Relaxed structures from a DFT study of Ni at the coincidence interface of Rh(111) with two sheets of graphene

They can include metastable forms and reference structures, such as a clean host or a free molecule. Learned potentials proposed many of the starting structures, and made any amorphous part.

A slab (C64NiRh90, net moment 6.2 μB), relaxed in r2SCAN+rVV10 with the first 45 atoms held:
155
Lattice="9.3746 2.3196 0 -6.6962 6.9589 0 0 0 32.23" pbc="T T F"
C -3.356 3.497 9.67
C 5.347 3.485 9.67
C 4 3.873 9.671
C 6.356 4.457 9.671
C 3.663 5.233 9.67
C 4.673 6.205 9.671
C 5.68 2.144 9.925
C 3.005 2.914 9.928
C 7.684 4.075 9.928
C -2.361 4.456 9.925
C 2.336 5.615 9.925
C 4.34 7.546 9.928
C 4.676 1.186 10.109
C 3.344 1.572 10.128
C 7.012 1.767 10.12
C -0.698 2.72 10.128
C 8.012 2.727 10.109
C 1.674 3.304 10.109
C -1.03 4.066 10.109
C 1.343 4.65 10.12
C -2.7 5.798 10.12
C -4.032 6.185 10.109
C 2.008 6.963 10.109
C 3.008 7.923 10.128
C 2.346 0.584 10.385
C 0.992 0.979 10.434
C 0.657 2.349 10.385
C 9.347 2.323 10.385
C -0.012 5.023 10.369
C -0.347 6.391 10.406
C -1.7 6.785 10.369
C 0.67 7.366 10.369
Rh 0.968 2.531 12.643
Rh 9.034 2.502 12.643
Rh -0.329 4.842 12.638
Rh -4.348 7.182 12.643
Rh -1.699 7.15 12.638
Rh 0.985 7.182 12.638
Rh -1.703 2.513 12.715
Rh 3.668 2.546 12.715
Rh 6.334 2.536 12.712
Rh -3.027 4.827 12.712
Rh 5.01 4.845 12.739
Rh 2.348 4.853 12.712
Rh 3.69 7.157 12.715
C -3.366 3.518 6.533
C 5.339 3.517 6.53
C 5.004 4.871 6.5
C 3.664 5.258 6.533
C -1.692 1.778 6.601
C 4.334 2.551 6.582
C 2.995 2.938 6.601
C -2.027 3.131 6.583
C 6.678 3.131 6.582
C 2.66 4.291 6.583
C -3.701 4.871 6.586
C -5.04 5.257 6.606
C 3.329 6.611 6.586
C -0.019 0.038 6.678
C 2.325 0.618 6.679
C 4.669 1.199 6.652
C -0.354 1.392 6.667
C 7.012 1.779 6.652
C 1.991 1.972 6.667
C 0.651 2.358 6.676
C 0.316 3.711 6.671
C -1.023 4.097 6.653
C 1.322 4.677 6.653
C -1.358 5.45 6.678
C -2.697 5.836 6.655
C 0.987 6.031 6.678
C -0.353 6.417 6.704
C -5.375 6.61 6.67
C 1.991 6.997 6.655
C -3.032 7.19 6.673
C -0.688 7.771 6.677
C 1.656 8.35 6.673
Rh 5.012 1.739 14.849
Rh -1.674 4.081 14.85
Rh 0.987 4.059 14.839
Rh -3.034 6.402 14.84
Rh -0.347 6.392 14.84
Rh 2.319 6.398 14.85
Rh 1.007 8.715 14.842
Rh -0.336 1.748 14.862
Rh 2.324 1.746 14.86
Rh 3.661 4.064 14.858
Rh 6.363 4.067 14.859
Rh -5.708 6.4 14.861
Rh 5.008 6.404 14.858
Rh 0.997 0.977 17.029
Rh 3.678 0.979 17.018
Rh -3.029 3.301 17.018
Rh -0.349 3.305 17.019
Rh 2.333 3.3 17.022
Rh 5.011 3.301 17.019
Rh 7.687 3.305 17.029
Rh -4.365 5.617 17.021
Rh -1.687 5.619 17.016
Rh 0.991 5.617 17.012
Rh 3.671 5.616 17.019
Rh -0.347 7.939 17.012
Rh 2.323 7.932 17.025
Rh -1.684 2.525 19.218
Rh 0.991 2.526 19.219
Rh 3.668 2.525 19.217
Rh 6.352 2.521 19.212
Rh 9.031 2.526 19.218
Rh -0.35 4.846 19.214
Rh 2.327 4.846 19.212
Rh 5.011 4.846 19.21
Rh -3.022 4.852 19.215
Rh -4.364 7.168 19.221
Rh -1.685 7.164 19.214
Rh 0.994 7.164 19.213
Rh 3.675 7.169 19.216
Rh 5.014 1.747 21.41
Rh -0.347 1.754 21.413
Rh 2.335 1.754 21.414
Rh -1.687 4.083 21.422
Rh 0.987 4.077 21.41
Rh 3.673 4.074 21.41
Rh 6.35 4.074 21.409
Rh -5.701 6.392 21.413
Rh -3.013 6.389 21.422
Rh -0.352 6.387 21.421
Rh 2.333 6.392 21.409
Rh 5.017 6.397 21.41
Rh 0.993 8.711 21.409
Rh 0.994 0.983 23.575
Rh 3.685 0.973 23.579
Rh -3.024 3.313 23.577
Rh -0.358 3.308 23.577
Rh 2.331 3.301 23.582
Rh 5.013 3.298 23.58
Rh 7.688 3.299 23.575
Rh -4.349 5.628 23.578
Ni -1.684 5.62 23.59
Rh 0.982 5.614 23.58
Rh 3.673 5.622 23.58
Rh -0.344 7.924 23.579
Rh 2.335 7.938 23.574
Rh -1.691 2.526 25.72
Rh 0.989 2.532 25.725
Rh 3.669 2.528 25.728
Rh 6.348 2.522 25.725
Rh 9.028 2.529 25.722
Rh 5.013 4.846 25.727
Rh -3.004 4.864 25.692
Rh -0.371 4.857 25.692
Rh 2.334 4.851 25.728
Rh -1.682 7.142 25.692
Rh -4.362 7.172 25.72
Rh 0.998 7.164 25.721
Rh 3.678 7.169 25.725

A slab (C64NiRh90, net moment 6.7 μB), relaxed in r2SCAN+rVV10 with the first 45 atoms held:
155
Lattice="9.3746 2.3196 0 -6.6962 6.9589 0 0 0 32.23" pbc="T T F"
C -3.356 3.497 9.67
C 5.347 3.485 9.67
C 4 3.873 9.671
C 6.356 4.457 9.671
C 3.663 5.233 9.67
C 4.673 6.205 9.671
C 5.68 2.144 9.925
C 3.005 2.914 9.928
C 7.684 4.075 9.928
C -2.361 4.456 9.925
C 2.336 5.615 9.925
C 4.34 7.546 9.928
C 4.676 1.186 10.109
C 3.344 1.572 10.128
C 7.012 1.767 10.12
C -0.698 2.72 10.128
C 8.012 2.727 10.109
C 1.674 3.304 10.109
C -1.03 4.066 10.109
C 1.343 4.65 10.12
C -2.7 5.798 10.12
C -4.032 6.185 10.109
C 2.008 6.963 10.109
C 3.008 7.923 10.128
C 2.346 0.584 10.385
C 0.992 0.979 10.434
C 0.657 2.349 10.385
C 9.347 2.323 10.385
C -0.012 5.023 10.369
C -0.347 6.391 10.406
C -1.7 6.785 10.369
C 0.67 7.366 10.369
Rh 0.968 2.531 12.643
Rh 9.034 2.502 12.643
Rh -0.329 4.842 12.638
Rh -4.348 7.182 12.643
Rh -1.699 7.15 12.638
Rh 0.985 7.182 12.638
Rh -1.703 2.513 12.715
Rh 3.668 2.546 12.715
Rh 6.334 2.536 12.712
Rh -3.027 4.827 12.712
Rh 5.01 4.845 12.739
Rh 2.348 4.853 12.712
Rh 3.69 7.157 12.715
C -3.376 3.558 6.534
C 5.329 3.557 6.528
C 4.994 4.911 6.5
C 3.654 5.298 6.534
C -1.702 1.818 6.599
C 4.324 2.591 6.579
C 2.985 2.978 6.599
C -2.037 3.171 6.583
C 6.668 3.171 6.579
C 2.65 4.331 6.583
C -3.711 4.911 6.59
C -5.05 5.297 6.61
C 3.32 6.651 6.59
C -0.028 0.078 6.68
C 2.316 0.658 6.679
C 4.659 1.239 6.65
C -0.364 1.432 6.666
C 7.003 1.819 6.65
C 1.981 2.012 6.666
C 0.642 2.398 6.675
C 0.307 3.751 6.67
C -1.033 4.137 6.653
C 1.312 4.717 6.653
C -1.368 5.49 6.679
C -2.707 5.877 6.657
C 0.977 6.071 6.679
C -0.363 6.457 6.704
C -5.385 6.65 6.673
C 1.981 7.037 6.657
C -3.041 7.231 6.674
C -0.698 7.811 6.675
C 1.646 8.39 6.674
Rh 5.012 1.739 14.85
Rh -1.675 4.081 14.849
Rh 0.987 4.059 14.841
Rh -3.034 6.402 14.841
Rh -0.347 6.392 14.841
Rh 1.006 8.713 14.84
Rh -0.337 1.749 14.86
Rh 2.325 1.746 14.86
Rh 3.661 4.064 14.858
Rh 6.361 4.068 14.86
Rh -5.706 6.4 14.859
Rh 2.319 6.397 14.85
Rh 5.007 6.404 14.861
Rh 0.992 0.979 17.024
Rh 3.676 0.979 17.02
Rh -3.029 3.3 17.022
Rh -0.35 3.304 17.02
Rh 2.332 3.3 17.023
Rh 5.011 3.301 17.02
Rh 7.687 3.3 17.023
Rh -4.364 5.617 17.026
Rh -1.687 5.619 17.014
Rh 0.991 5.618 17.014
Rh 3.671 5.617 17.023
Rh -0.347 7.939 17.013
Rh 2.328 7.934 17.02
Rh -1.684 2.523 19.217
Rh 0.991 2.524 19.224
Rh 3.668 2.526 19.217
Rh 6.353 2.522 19.213
Rh 9.03 2.527 19.219
Rh -3.021 4.848 19.218
Rh -0.347 4.845 19.211
Rh 2.327 4.846 19.213
Rh 5.008 4.845 19.216
Rh -4.364 7.168 19.22
Rh -1.686 7.167 19.212
Rh 0.994 7.165 19.213
Rh 3.673 7.172 19.224
Rh -0.347 1.754 21.416
Rh 2.333 1.755 21.417
Rh 5.011 1.755 21.411
Rh -1.688 4.074 21.407
Rh 0.993 4.075 21.412
Rh 3.675 4.076 21.407
Rh 6.351 4.073 21.412
Rh -5.701 6.389 21.412
Rh -3.023 6.393 21.412
Rh -0.346 6.392 21.41
Rh 2.333 6.391 21.413
Rh 5.012 6.392 21.417
Rh 0.993 8.711 21.412
Rh 0.993 0.992 23.59
Rh 3.67 0.98 23.584
Rh -3.022 3.299 23.588
Rh -0.335 3.296 23.589
Rh 2.323 3.294 23.589
Rh 5.008 3.301 23.583
Rh 7.692 3.302 23.585
Rh -4.363 5.621 23.589
Rh -1.683 5.616 23.586
Rh 0.995 5.617 23.585
Rh 3.671 5.618 23.587
Rh -0.345 7.938 23.585
Rh 2.336 7.941 23.585
Rh -1.667 2.53 25.731
Ni 0.993 2.528 25.711
Rh 3.653 2.522 25.729
Rh 6.346 2.53 25.734
Rh 9.032 2.546 25.729
Rh -0.332 4.834 25.73
Rh 2.325 4.83 25.73
Rh 5.012 4.843 25.737
Rh -3.021 4.85 25.737
Rh -4.376 7.182 25.73
Rh -1.687 7.164 25.735
Rh 0.997 7.168 25.735
Rh 3.667 7.168 25.738

A slab (C64Rh91), relaxed in r2SCAN+rVV10 with the first 45 atoms held:
155
Lattice="9.3746 2.3196 0 -6.6962 6.9589 0 0 0 32.23" pbc="T T F"
C -3.356 3.497 9.67
C 5.347 3.485 9.67
C 4 3.873 9.671
C 6.356 4.457 9.671
C 3.663 5.233 9.67
C 4.673 6.205 9.671
C 5.68 2.144 9.925
C 3.005 2.914 9.928
C 7.684 4.075 9.928
C -2.361 4.456 9.925
C 2.336 5.615 9.925
C 4.34 7.546 9.928
C 4.676 1.186 10.109
C 3.344 1.572 10.128
C 7.012 1.767 10.12
C -0.698 2.72 10.128
C 8.012 2.727 10.109
C 1.674 3.304 10.109
C -1.03 4.066 10.109
C 1.343 4.65 10.12
C -2.7 5.798 10.12
C -4.032 6.185 10.109
C 2.008 6.963 10.109
C 3.008 7.923 10.128
C 2.346 0.584 10.385
C 0.992 0.979 10.434
C 0.657 2.349 10.385
C 9.347 2.323 10.385
C -0.012 5.023 10.369
C -0.347 6.391 10.406
C -1.7 6.785 10.369
C 0.67 7.366 10.369
Rh 0.968 2.531 12.643
Rh 9.034 2.502 12.643
Rh -0.329 4.842 12.638
Rh -4.348 7.182 12.643
Rh -1.699 7.15 12.638
Rh 0.985 7.182 12.638
Rh -1.703 2.513 12.715
Rh 3.668 2.546 12.715
Rh 6.334 2.536 12.712
Rh -3.027 4.827 12.712
Rh 5.01 4.845 12.739
Rh 2.348 4.853 12.712
Rh 3.69 7.157 12.715
C 5.312 3.305 6.547
C 4.977 4.658 6.502
C 3.637 5.045 6.531
C 5.982 5.625 6.522
C 4.307 2.339 6.606
C 2.968 2.726 6.624
C -2.054 2.919 6.581
C 6.651 2.919 6.595
C 7.655 3.885 6.608
C 2.633 4.079 6.596
C -3.728 4.659 6.566
C -2.725 5.624 6.643
C 3.302 6.399 6.57
C 1.964 6.784 6.645
C 4.307 7.365 6.583
C -0.381 1.179 6.672
C 1.964 1.76 6.683
C 0.624 2.146 6.688
C 0.289 3.499 6.681
C -1.051 3.885 6.651
C 1.295 4.465 6.661
C -1.385 5.238 6.673
C 0.96 5.818 6.678
C -0.38 6.204 6.706
C -5.402 6.398 6.656
C -3.059 6.978 6.675
C -4.398 7.364 6.679
C -0.715 7.558 6.688
C -2.054 7.945 6.668
C 1.629 8.138 6.669
C 0.289 8.525 6.662
C 2.633 9.104 6.673
Rh 5.012 1.739 14.85
Rh 0.987 4.06 14.841
Rh -3.033 6.403 14.841
Rh -0.346 6.392 14.841
Rh 2.319 6.398 14.85
Rh 1.006 8.713 14.841
Rh -0.337 1.75 14.86
Rh 2.325 1.747 14.86
Rh -1.675 4.081 14.85
Rh 3.661 4.064 14.859
Rh 6.361 4.068 14.859
Rh -5.705 6.401 14.86
Rh 5.008 6.404 14.859
Rh 0.992 0.98 17.025
Rh 3.676 0.979 17.021
Rh -3.028 3.301 17.021
Rh -0.35 3.305 17.021
Rh 2.332 3.301 17.024
Rh 5.011 3.301 17.021
Rh 7.686 3.3 17.024
Rh -4.365 5.618 17.024
Rh -1.687 5.62 17.015
Rh 0.991 5.619 17.015
Rh 3.67 5.617 17.021
Rh -0.347 7.939 17.014
Rh 2.327 7.934 17.021
Rh -1.684 2.525 19.219
Rh 0.991 2.525 19.222
Rh 3.667 2.527 19.22
Rh 6.352 2.524 19.215
Rh 9.03 2.527 19.222
Rh -0.348 4.846 19.214
Rh 2.327 4.846 19.215
Rh 5.01 4.847 19.212
Rh -3.024 4.851 19.215
Rh -4.366 7.168 19.222
Rh -1.686 7.168 19.214
Rh 0.994 7.166 19.214
Rh 3.672 7.17 19.219
Rh -0.347 1.755 21.419
Rh 2.333 1.756 21.419
Rh 5.011 1.755 21.414
Rh -1.685 4.074 21.414
Rh 0.993 4.076 21.414
Rh 3.672 4.075 21.414
Rh 6.349 4.074 21.413
Rh -5.702 6.393 21.419
Rh -3.023 6.393 21.414
Rh -0.346 6.394 21.413
Rh 2.333 6.394 21.414
Rh 5.012 6.393 21.414
Rh 0.992 8.712 21.414
Rh 0.993 0.982 23.587
Rh 3.673 0.982 23.586
Rh -3.024 3.302 23.585
Rh -0.346 3.303 23.586
Rh 2.332 3.303 23.587
Rh 5.011 3.301 23.585
Rh 7.689 3.301 23.587
Rh -4.363 5.621 23.587
Rh -1.684 5.621 23.587
Rh 0.993 5.622 23.588
Rh 3.672 5.622 23.584
Rh -0.346 7.94 23.587
Rh 2.332 7.94 23.586
Rh -1.687 2.529 25.735
Rh 0.992 2.53 25.735
Rh 3.67 2.53 25.735
Rh 6.348 2.53 25.735
Rh 9.027 2.53 25.735
Rh -3.026 4.849 25.735
Rh -0.348 4.849 25.736
Rh 5.009 4.849 25.734
Rh 2.331 4.85 25.735
Rh -4.365 7.169 25.735
Rh -1.687 7.169 25.736
Rh 0.992 7.169 25.736
Rh 3.671 7.169 25.735

A slab (C64NiRh91, net moment 1.5 μB), relaxed in r2SCAN+rVV10 with the first 45 atoms held:
156
Lattice="9.3746 2.3196 0 -6.6962 6.9589 0 0 0 32.23" pbc="T T F"
C -3.356 3.497 9.67
C 5.347 3.485 9.67
C 4 3.873 9.671
C 6.356 4.457 9.671
C 3.663 5.233 9.67
C 4.673 6.205 9.671
C 5.68 2.144 9.925
C 3.005 2.914 9.928
C 7.684 4.075 9.928
C -2.361 4.456 9.925
C 2.336 5.615 9.925
C 4.34 7.546 9.928
C 4.676 1.186 10.109
C 3.344 1.572 10.128
C 7.012 1.767 10.12
C -0.698 2.72 10.128
C 8.012 2.727 10.109
C 1.674 3.304 10.109
C -1.03 4.066 10.109
C 1.343 4.65 10.12
C -2.7 5.798 10.12
C -4.032 6.185 10.109
C 2.008 6.963 10.109
C 3.008 7.923 10.128
C 2.346 0.584 10.385
C 0.992 0.979 10.434
C 0.657 2.349 10.385
C 9.347 2.323 10.385
C -0.012 5.023 10.369
C -0.347 6.391 10.406
C -1.7 6.785 10.369
C 0.67 7.366 10.369
Rh 0.968 2.531 12.643
Rh 9.034 2.502 12.643
Rh -0.329 4.842 12.638
Rh -4.348 7.182 12.643
Rh -1.699 7.15 12.638
Rh 0.985 7.182 12.638
Rh -1.703 2.513 12.715
Rh 3.668 2.546 12.715
Rh 6.334 2.536 12.712
Rh -3.027 4.827 12.712
Rh 5.01 4.845 12.739
Rh 2.348 4.853 12.712
Rh 3.69 7.157 12.715
Ni 4.756 6.245 5.031
C 5.438 3.475 6.532
C 5.102 4.831 6.526
C -1.594 1.747 6.617
C 4.43 2.518 6.581
C 3.089 2.906 6.599
C -1.919 3.099 6.601
C 6.775 3.099 6.592
C -3.259 3.486 6.57
C 2.746 4.253 6.583
C -3.597 4.849 6.631
C -4.947 5.238 6.649
C 3.751 5.221 6.558
C 3.415 6.584 6.624
C -0.258 1.363 6.684
C 2.086 1.943 6.673
C 0.747 2.329 6.687
C 0.412 3.681 6.681
C -0.924 4.068 6.67
C 1.415 4.647 6.659
C -1.259 5.422 6.697
C -2.592 5.816 6.678
C 1.079 6.001 6.69
C -0.257 6.388 6.718
C -5.283 6.593 6.694
C -6.621 6.97 6.7
C 2.075 6.971 6.672
C -2.934 7.164 6.689
C -4.275 7.551 6.694
C -0.593 7.742 6.687
C -1.931 8.128 6.658
C 1.749 8.323 6.693
C 0.411 8.708 6.664
Rh 5.012 1.739 14.85
Rh -1.675 4.08 14.85
Rh 0.987 4.059 14.84
Rh -3.033 6.403 14.84
Rh -0.346 6.392 14.841
Rh 2.319 6.397 14.85
Rh 1.006 8.713 14.84
Rh -0.337 1.749 14.86
Rh 2.325 1.746 14.86
Rh 3.661 4.064 14.859
Rh 6.362 4.068 14.859
Rh -5.705 6.401 14.86
Rh 5.008 6.404 14.859
Rh 0.992 0.98 17.025
Rh 3.677 0.979 17.02
Rh -3.028 3.3 17.02
Rh -0.35 3.305 17.021
Rh 2.332 3.3 17.024
Rh 5.011 3.301 17.021
Rh 7.687 3.3 17.024
Rh -4.365 5.617 17.023
Rh -1.687 5.619 17.014
Rh 0.992 5.618 17.014
Rh 3.671 5.617 17.02
Rh -0.347 7.939 17.014
Rh 2.327 7.934 17.02
Rh -1.684 2.524 19.218
Rh 0.991 2.525 19.221
Rh 3.668 2.526 19.219
Rh 6.352 2.523 19.214
Rh 9.031 2.527 19.221
Rh -0.348 4.845 19.213
Rh 2.328 4.846 19.214
Rh 5.01 4.846 19.211
Rh -3.023 4.85 19.214
Rh -4.365 7.168 19.221
Rh -1.686 7.167 19.213
Rh 0.994 7.165 19.213
Rh 3.672 7.169 19.218
Rh -0.347 1.754 21.417
Rh 2.334 1.755 21.417
Rh 5.012 1.754 21.412
Rh -1.685 4.073 21.412
Rh 0.994 4.075 21.413
Rh 3.673 4.074 21.412
Rh 6.35 4.073 21.412
Rh -5.702 6.392 21.417
Rh -3.022 6.392 21.413
Rh -0.345 6.393 21.411
Rh 2.333 6.393 21.413
Rh 5.012 6.392 21.412
Rh 0.993 8.712 21.413
Rh 0.994 0.981 23.585
Rh 3.673 0.981 23.585
Rh -3.024 3.3 23.583
Rh -0.346 3.302 23.585
Rh 2.333 3.301 23.585
Rh 5.011 3.3 23.583
Rh 7.689 3.3 23.585
Rh -4.363 5.62 23.585
Rh -1.684 5.62 23.586
Rh 0.993 5.621 23.586
Rh 3.672 5.621 23.583
Rh -0.346 7.939 23.586
Rh 2.332 7.939 23.585
Rh -1.686 2.528 25.734
Rh 0.993 2.529 25.733
Rh 3.671 2.529 25.734
Rh 6.349 2.529 25.733
Rh 9.028 2.529 25.733
Rh -3.025 4.847 25.733
Rh -0.347 4.848 25.734
Rh 2.332 4.849 25.733
Rh 5.01 4.848 25.733
Rh -4.365 7.168 25.733
Rh -1.687 7.168 25.735
Rh 0.993 7.168 25.734
Rh 3.672 7.168 25.734

A slab (C64NiRh91, net moment 1.5 μB), relaxed in r2SCAN+rVV10 with the first 45 atoms held:
156
Lattice="9.3746 2.3196 0 -6.6962 6.9589 0 0 0 32.23" pbc="T T F"
C -3.356 3.497 9.67
C 5.347 3.485 9.67
C 4 3.873 9.671
C 6.356 4.457 9.671
C 3.663 5.233 9.67
C 4.673 6.205 9.671
C 5.68 2.144 9.925
C 3.005 2.914 9.928
C 7.684 4.075 9.928
C -2.361 4.456 9.925
C 2.336 5.615 9.925
C 4.34 7.546 9.928
C 4.676 1.186 10.109
C 3.344 1.572 10.128
C 7.012 1.767 10.12
C -0.698 2.72 10.128
C 8.012 2.727 10.109
C 1.674 3.304 10.109
C -1.03 4.066 10.109
C 1.343 4.65 10.12
C -2.7 5.798 10.12
C -4.032 6.185 10.109
C 2.008 6.963 10.109
C 3.008 7.923 10.128
C 2.346 0.584 10.385
C 0.992 0.979 10.434
C 0.657 2.349 10.385
C 9.347 2.323 10.385
C -0.012 5.023 10.369
C -0.347 6.391 10.406
C -1.7 6.785 10.369
C 0.67 7.366 10.369
Rh 0.968 2.531 12.643
Rh 9.034 2.502 12.643
Rh -0.329 4.842 12.638
Rh -4.348 7.182 12.643
Rh -1.699 7.15 12.638
Rh 0.985 7.182 12.638
Rh -1.703 2.513 12.715
Rh 3.668 2.546 12.715
Rh 6.334 2.536 12.712
Rh -3.027 4.827 12.712
Rh 5.01 4.845 12.739
Rh 2.348 4.853 12.712
Rh 3.69 7.157 12.715
Ni 2.24 5.543 5.1
C 5.327 3.399 6.535
C 5.002 4.751 6.496
C 5.998 5.721 6.524
C 4.322 2.432 6.596
C 2.984 2.808 6.622
C -2.041 3.014 6.584
C 6.664 3.015 6.59
C 7.669 3.981 6.607
C 2.649 4.163 6.627
C -3.712 4.756 6.578
C 3.661 5.138 6.557
C 3.324 6.503 6.615
C 4.33 7.47 6.604
C -0.368 1.275 6.681
C 1.977 1.852 6.688
C 0.636 2.239 6.7
C 0.293 3.586 6.702
C -1.041 3.979 6.671
C 1.3 4.553 6.707
C -1.375 5.333 6.697
C -2.711 5.72 6.657
C 0.962 5.917 6.735
C -0.38 6.304 6.739
C -5.388 6.496 6.676
C 1.975 6.891 6.7
C -3.046 7.074 6.681
C -4.384 7.46 6.687
C -0.705 7.656 6.704
C -2.042 8.041 6.668
C 1.638 8.246 6.697
C 0.3 8.624 6.675
C 2.646 9.203 6.693
Rh 5.012 1.739 14.85
Rh -1.675 4.08 14.85
Rh 0.987 4.06 14.84
Rh -3.033 6.403 14.84
Rh -0.346 6.392 14.841
Rh 2.319 6.397 14.85
Rh 1.006 8.713 14.84
Rh -0.337 1.749 14.86
Rh 2.325 1.746 14.86
Rh 3.661 4.064 14.859
Rh 6.362 4.068 14.859
Rh -5.705 6.401 14.86
Rh 5.008 6.404 14.859
Rh 0.992 0.98 17.025
Rh 3.677 0.979 17.02
Rh -3.028 3.3 17.02
Rh -0.35 3.305 17.021
Rh 2.332 3.3 17.024
Rh 5.011 3.301 17.021
Rh 7.687 3.3 17.024
Rh -4.365 5.618 17.023
Rh -1.687 5.619 17.014
Rh 0.992 5.618 17.014
Rh 3.671 5.617 17.02
Rh -0.347 7.939 17.014
Rh 2.327 7.934 17.02
Rh -1.684 2.524 19.218
Rh 0.991 2.525 19.221
Rh 3.668 2.526 19.218
Rh 6.352 2.523 19.214
Rh 9.031 2.527 19.221
Rh -0.348 4.845 19.213
Rh 2.328 4.846 19.214
Rh 5.01 4.846 19.211
Rh -3.023 4.85 19.214
Rh -4.365 7.168 19.221
Rh -1.686 7.167 19.213
Rh 0.994 7.165 19.213
Rh 3.672 7.169 19.218
Rh -0.347 1.754 21.417
Rh 2.334 1.755 21.417
Rh 5.012 1.754 21.412
Rh -1.685 4.073 21.412
Rh 0.994 4.075 21.413
Rh 3.673 4.074 21.412
Rh 6.35 4.073 21.412
Rh -5.702 6.392 21.417
Rh -3.022 6.392 21.413
Rh -0.345 6.393 21.411
Rh 2.333 6.393 21.413
Rh 5.012 6.392 21.412
Rh 0.993 8.712 21.413
Rh 0.994 0.981 23.585
Rh 3.673 0.981 23.585
Rh -3.024 3.3 23.583
Rh -0.346 3.302 23.585
Rh 2.333 3.301 23.585
Rh 5.011 3.3 23.583
Rh 7.689 3.3 23.585
Rh -4.362 5.62 23.585
Rh -1.684 5.62 23.586
Rh 0.993 5.621 23.586
Rh 3.672 5.621 23.583
Rh -0.346 7.939 23.586
Rh 2.332 7.939 23.585
Rh -1.686 2.528 25.734
Rh 0.993 2.529 25.733
Rh 3.671 2.529 25.734
Rh 6.349 2.529 25.733
Rh 9.028 2.529 25.733
Rh -3.025 4.847 25.733
Rh -0.347 4.848 25.734
Rh 2.332 4.849 25.733
Rh 5.01 4.848 25.733
Rh -4.365 7.168 25.733
Rh -1.687 7.168 25.734
Rh 0.993 7.168 25.734
Rh 3.672 7.168 25.734

A slab (C64NiRh91, net moment 1.5 μB), relaxed in r2SCAN+rVV10 with the first 45 atoms held:
156
Lattice="9.3746 2.3196 0 -6.6962 6.9589 0 0 0 32.23" pbc="T T F"
C -3.356 3.497 9.67
C 5.347 3.485 9.67
C 4 3.873 9.671
C 6.356 4.457 9.671
C 3.663 5.233 9.67
C 4.673 6.205 9.671
C 5.68 2.144 9.925
C 3.005 2.914 9.928
C 7.684 4.075 9.928
C -2.361 4.456 9.925
C 2.336 5.615 9.925
C 4.34 7.546 9.928
C 4.676 1.186 10.109
C 3.344 1.572 10.128
C 7.012 1.767 10.12
C -0.698 2.72 10.128
C 8.012 2.727 10.109
C 1.674 3.304 10.109
C -1.03 4.066 10.109
C 1.343 4.65 10.12
C -2.7 5.798 10.12
C -4.032 6.185 10.109
C 2.008 6.963 10.109
C 3.008 7.923 10.128
C 2.346 0.584 10.385
C 0.992 0.979 10.434
C 0.657 2.349 10.385
C 9.347 2.323 10.385
C -0.012 5.023 10.369
C -0.347 6.391 10.406
C -1.7 6.785 10.369
C 0.67 7.366 10.369
Rh 0.968 2.531 12.643
Rh 9.034 2.502 12.643
Rh -0.329 4.842 12.638
Rh -4.348 7.182 12.643
Rh -1.699 7.15 12.638
Rh 0.985 7.182 12.638
Rh -1.703 2.513 12.715
Rh 3.668 2.546 12.715
Rh 6.334 2.536 12.712
Rh -3.027 4.827 12.712
Rh 5.01 4.845 12.739
Rh 2.348 4.853 12.712
Rh 3.69 7.157 12.715
Ni 4.326 5.037 4.654
C 5.049 4.834 6.416
C -3.319 3.496 6.514
C 5.378 3.467 6.514
C 3.685 5.228 6.451
C -1.657 1.744 6.625
C 4.369 2.512 6.623
C 3.025 2.9 6.642
C -1.988 3.1 6.599
C 6.714 3.093 6.599
C 2.681 4.247 6.569
C -3.663 4.841 6.623
C -5.007 5.229 6.642
C 3.358 6.593 6.569
C 0.014 0.006 6.734
C 4.704 1.164 6.725
C -0.323 1.359 6.719
C 7.047 1.743 6.695
C 2.024 1.938 6.74
C 0.684 2.324 6.734
C 0.349 3.676 6.716
C -0.988 4.065 6.695
C 1.352 4.642 6.672
C -1.322 5.417 6.735
C -2.662 5.804 6.725
C 1.02 5.997 6.705
C -5.342 6.578 6.739
C 2.023 6.967 6.672
C -0.653 7.737 6.735
C 1.689 8.319 6.715
C 2.36 0.585 6.765
C -0.316 6.383 6.759
C -2.998 7.157 6.76
Rh 5.012 1.739 14.85
Rh -1.675 4.08 14.85
Rh 0.987 4.06 14.84
Rh -3.033 6.403 14.84
Rh -0.346 6.392 14.841
Rh 2.319 6.397 14.85
Rh 1.006 8.713 14.84
Rh -0.337 1.749 14.86
Rh 2.325 1.746 14.86
Rh 3.661 4.064 14.859
Rh 6.362 4.068 14.859
Rh -5.705 6.401 14.86
Rh 5.008 6.404 14.859
Rh 0.992 0.98 17.025
Rh 3.677 0.979 17.02
Rh -3.028 3.3 17.02
Rh -0.35 3.305 17.02
Rh 2.332 3.3 17.023
Rh 5.011 3.301 17.021
Rh 7.687 3.3 17.023
Rh -4.365 5.617 17.023
Rh -1.687 5.619 17.014
Rh 0.992 5.618 17.014
Rh 3.671 5.617 17.02
Rh -0.347 7.939 17.014
Rh 2.327 7.934 17.02
Rh -1.684 2.524 19.218
Rh 0.991 2.525 19.221
Rh 3.668 2.526 19.218
Rh 6.352 2.523 19.214
Rh 9.031 2.527 19.221
Rh -0.348 4.845 19.213
Rh 2.328 4.846 19.214
Rh 5.01 4.846 19.211
Rh -3.023 4.85 19.214
Rh -4.365 7.168 19.221
Rh -1.686 7.167 19.213
Rh 0.994 7.165 19.213
Rh 3.672 7.169 19.218
Rh -0.347 1.754 21.417
Rh 2.334 1.755 21.417
Rh 5.012 1.754 21.412
Rh -1.685 4.073 21.412
Rh 0.994 4.075 21.413
Rh 3.673 4.074 21.412
Rh 6.35 4.073 21.412
Rh -5.702 6.392 21.417
Rh -3.022 6.392 21.413
Rh -0.345 6.393 21.411
Rh 2.333 6.393 21.413
Rh 5.012 6.392 21.412
Rh 0.993 8.712 21.413
Rh 0.994 0.981 23.585
Rh 3.673 0.981 23.584
Rh -3.024 3.3 23.583
Rh -0.346 3.302 23.585
Rh 2.333 3.301 23.585
Rh 5.011 3.3 23.583
Rh 7.689 3.3 23.585
Rh -4.363 5.62 23.585
Rh -1.684 5.62 23.586
Rh 0.993 5.621 23.586
Rh 3.672 5.621 23.583
Rh -0.346 7.939 23.586
Rh 2.332 7.939 23.584
Rh -1.686 2.528 25.734
Rh 0.993 2.529 25.733
Rh 3.671 2.529 25.734
Rh 6.349 2.529 25.733
Rh 9.028 2.529 25.733
Rh -3.025 4.847 25.733
Rh -0.347 4.848 25.734
Rh 2.332 4.849 25.733
Rh 5.01 4.848 25.733
Rh -4.365 7.168 25.733
Rh -1.687 7.168 25.734
Rh 0.993 7.168 25.734
Rh 3.672 7.168 25.734
